First-principles data

formula & case & method & remark & result \\
\hline
H-terminated Ge(110) (one H per surface Ge atom) & etch step (*Ge)(*GeH)Ge(OH)2 + H2O(g) + H2O(g) → (*GeH)Ge(OH)3 + *GeH + H2O(g) (H2O breaking the Ge-Ge back bond, with a second H2O as the proton's relay; once the site has reacted with 1 H2O), in-plane cell area of 1.36 nm² & HSE06-D3(BJ)//r2SCAN+rVV10 & not checked against measurements & co-adsorption energy of both molecules before reaction (negative if bound) -0.96 eV; reaction energy (from the separated reactants to the separated products) -0.28 eV; reaction energy (from the separated reactants to the adsorbed products, before desorption) -0.51 eV; desorption energy of the gaseous product 0.23 eV \\
Si$_{0.5}$Ge$_{0.5}$(100) with coadsorbed OH (on every dimer Si) and H (on every dimer Ge) in an alternating-side pattern along the row & etch step (*Ge)2(*GeH)Si(OH) + H2O(g) + H2O(g) → (*Ge)2Si(OH)2 + *GeH2 + H2O(g) (H2O breaking the Si-Ge dimer bond, with a second H2O as the proton's relay), Si site, starting coordination 1 O (1.66 Å) + 3 Ge (2.39, 2.39, 2.46 Å), rupture of the 2.46 Å bond, lateral cell area 1.22 nm² & HSE06-D3(BJ)//r2SCAN+rVV10 with a ωB97M-V cluster correction & not checked against measurements; one random arrangement of the alloy & co-adsorption energy of both molecules before reaction (negative if bound) -1.23 eV; reaction energy (from the separated reactants to the separated products) -1.04 eV; reaction energy (from the separated reactants to the adsorbed products, before desorption) -1.33 eV; desorption energy of the gaseous product 0.30 eV \\
amorphous Si$_{3}$N$_{4}$ slab bearing 4.3 NH$_{2}$ and 4.3 NH per square nanometer of surface & etch step (*N)2SiF2 + HF(g) + HF(g) → (*N)SiF3 + *NH + HF(g) (HF breaking the Si-N back bond, with a second HF as the proton's relay; once the site has reacted with 1 HF), Si center, neighbors before reaction F (1.59 Å), F (1.61 Å), N (1.73 Å) and N (1.75 Å), scission of the 1.73 Å bond, 1.16 nm² cell & r2SCAN+rVV10 & not checked against measurements; a proton is already shared or passed in the adsorbed state; one patch of a glass that a learned potential made; one site of one small amorphous model; the surface is metastable, as it has a lower form & co-adsorption energy of both molecules before reaction (negative if bound) -1.69 eV \\
amorphous SiO$_{2}$ with a surface F coverage of 4.1 nm⁻² & etch step (*O)SiF3 + HF(g) + H2O(g) → *OH + H2O(g) + SiF4(g) (HF breaking the last Si-O back bond, with H2O as the proton's relay; once the site has reacted with 1 HF), reaction site: Si, initial bonds to F: 1.56, 1.57 and 1.57 Å, to O: 1.61 Å, bond broken: 1.61 Å, cell area: 1.45 nm² & r2SCAN+rVV10 & not checked against measurements; one patch of a glass that a learned potential made; one site of one small amorphous model; the surface is metastable, as it has a lower form & co-adsorption energy of both molecules before reaction (negative if bound) -1.14 eV; reaction energy (from the separated reactants to the separated products) -0.20 eV; reaction energy (from the separated reactants to the separated products, at the best site found) -0.26 eV; reaction energy (from the separated reactants to the adsorbed products, before desorption) -1.24 eV; desorption energy of both gaseous products 1.05 eV \\